Computed values

Crystal & Symmetry & System & Method & Result & experimental value \\
\hline
BaSrHfTiO6 & Pmmm & -3% uniaxial strain along [001] & MACE-MPA-0+D3(BJ) (machine-learned potential) & mean atomic volume 13 Å³/atom & - \\
Si6TaVZr & No. 3 & - & DFT (PBE) & mean atomic volume 15 Å³/atom & - \\
LaLuO3 & No. 167 & at 16 GPa & HSE06@PBE & calculated minimum direct band gap 6.440 eV & LaLuO3 (perovskite, Pnma) at ambient pressure: optical gap 5.6 eV \\
AlGaPSb & No. 160 & - & DFT (PBEsol) & mean atomic volume 24 Å³/atom & - \\